Calculated properties

The reaction N-H* + GaMe3 → N-GaMe2* + CH4 (first ligand exchange) on SiO2(101) (α-cristobalite, 4.9 NH2/nm²) (lateral cell size 1.63 nm²) was studied in transition-state theory on r2SCAN+rVV10 (remark: this method missed its lab check on barriers; the surface is metastable, as it has a lower form), where its lg(r/s⁻¹) per vacant site for reaction from the gas phase at 200 °C and 1 Torr equals -2.0, its lg(r/s⁻¹) per vacant site for reaction from the gas phase at 300 °C and 1 Torr equals -1.6, its lg(r/s⁻¹) per vacant site for reaction from the gas phase at 400 °C and 1 Torr equals -1.3, its decadic logarithm of the unimolecular rate constant (s⁻¹) for reaction of the adsorbed complex at 100 °C equals -4.2, its decadic logarithm of the unimolecular rate constant (s⁻¹) for reaction of the adsorbed complex at 200 °C equals -0.6 and its decadic logarithm of the unimolecular rate constant (s⁻¹) for reaction of the adsorbed complex at 300 °C equals 1.7.
The etch step ClF3(g) → ClF (near the surface, with no covalent bond to it) + F (held as an anion, near the surface but with no covalent bond to it) + F (on the site's own Si), with the surface's Si-Si parted (the first reaction of ClF3 near the Si-Si dimer bond of (*Si)2(*SiCl)SiCl) on Cl-terminated Si(100)-(2×1) (one Cl per dimer atom) (1.18 nm² slab model) was studied in transition-state theory on rev-vdW-DF2//r2SCAN+rVV10 (remark: r2SCAN+rVV10 missed its lab check on barriers; a spin crossing wasn't calculated; another bond may react more easily; the path was followed in a higher electronic state), where its log10 of the rate of passage through the TS in s⁻¹ per free site from the gas-phase reactant at 1 Torr and 25 °C equals 3.3, its log10 of the rate of passage through the TS in s⁻¹ per free site from the gas-phase reactant at 1 Torr and 250 °C equals 2.6, its log10 of the rate of passage through the TS in s⁻¹ per free site from the gas-phase reactant at 1 Torr and 600 °C equals 2.4, its decadic logarithm of the barrier-crossing rate constant in s⁻¹ from the adsorbed state at 25 °C equals 10.4, its decadic logarithm of the barrier-crossing rate constant in s⁻¹ from the adsorbed state at 250 °C equals 11.5 and its decadic logarithm of the barrier-crossing rate constant in s⁻¹ from the adsorbed state at 600 °C equals 12.0.
Within transition-state theory on RPBE//r2SCAN+rVV10, the reaction N-SiH(NMe2)2* + NH2 → N-SiH(NMe2)(NMeCH2)* + NH3 (hydrogen abstraction by a radical; following N-H* + SiH(NMe2)3 → N-SiH(NMe2)2* + HNMe2; the grafted Si is bonded to one NH of the surface) on β-Si3N4(0001) with 6.0 NH2 and 6.0 NH per nm² (1.50 nm² cell) (remark: not checked against measurements; a lower path may exist) is found to have a lg(r/s⁻¹) per vacant site for reaction from the gas phase at 100 °C and 1 Torr of 4.0, a lg(r/s⁻¹) per vacant site for reaction from the gas phase at 200 °C and 1 Torr of 3.9, a lg(r/s⁻¹) per vacant site for reaction from the gas phase at 300 °C and 1 Torr of 3.8 and a lg(r/s⁻¹) per vacant site for reaction from the gas phase at 400 °C and 1 Torr of 3.8.
Within transition-state theory on HSE06-D3(BJ)//r2SCAN+rVV10, the etch step (*Si)GeCl3 + Cl(g) → *Si• + GeCl4(g) (Cl• breaking the last Ge-Si back bond, from the Ge side; once the site has reacted with 2 Cl2) on Si0.5Ge0.5(100)-2×1 capped with one Cl per dimer atom (1.22 nm² cell, Ge site starting with 2.17, 2.18 and 2.19 Å bonds to Cl and one 2.53 Å bond to Si) (remark: this method missed its lab check on barriers; a lower path may exist; includes the strain of a crowded layer; one random arrangement of the alloy; semilocal DFT tends to lower or remove radicals' barriers; without the halogen atom's spin-orbit coupling) is found to have a lg(r/s⁻¹) per free surface site at 25 °C, starting from the gas at a pressure of 1 Torr of -0.7, a lg(r/s⁻¹) per free surface site at 250 °C, starting from the gas at a pressure of 1 Torr of 1.5 and a lg(r/s⁻¹) per free surface site at 600 °C, starting from the gas at a pressure of 1 Torr of 2.7.
The reaction Si2Cl6(g) + H* → SiCl3* + SiHCl3(g) (exchange with a surface group; the two bonds swap partners) at a surface Ge atom on H-terminated Ge(110) (lateral cell area of 1.36 nm²) was studied in transition-state theory on HSE06-D3(BJ)//r2SCAN+rVV10 (remark: not checked against measurements), where its log rate (base 10, s⁻¹ per free site) with the gas at 1 Torr as the initial state, at 300 °C equals -16.5, its log rate (base 10, s⁻¹ per free site) with the gas at 1 Torr as the initial state, at 400 °C equals -14.0, its log rate (base 10, s⁻¹ per free site) with the gas at 1 Torr as the initial state, at 500 °C equals -12.1, its log k (base 10, s⁻¹) referenced to the adsorbed state, T = 300 °C equals -8.5, its log k (base 10, s⁻¹) referenced to the adsorbed state, T = 400 °C equals -5.4 and its log k (base 10, s⁻¹) referenced to the adsorbed state, T = 500 °C equals -3.2.
The reaction O-AlH2(NEtMe2)* + H2O → O-AlH(OH)(NEtMe2)* + H2 (co-reactant's ligand exchange; following O-H* + AlH3(NEtMe2) → O-AlH2(NEtMe2)* + H2; the grafted Al is bonded to one O and one OH of the surface) on hydroxylated (0001) surface of α-Al2O3 with a bridging OH density of 15.3 nm⁻² (lateral cell area of 1.37 nm²) was studied in transition-state theory on RPBE//r2SCAN+rVV10 (remark: r2SCAN+rVV10 missed its lab check on barriers; other bonds change too), where its log rate (base 10, s⁻¹ per free site) with the gas at 1 Torr as the initial state, at 100 °C equals -1.6, its log rate (base 10, s⁻¹ per free site) with the gas at 1 Torr as the initial state, at 200 °C equals -0.7, its log rate (base 10, s⁻¹ per free site) with the gas at 1 Torr as the initial state, at 300 °C equals 0.0, its log rate (base 10, s⁻¹ per free site) with the gas at 1 Torr as the initial state, at 400 °C equals 0.5 and its log k (base 10, s⁻¹) referenced to the adsorbed state, T = 100 °C equals 6.8.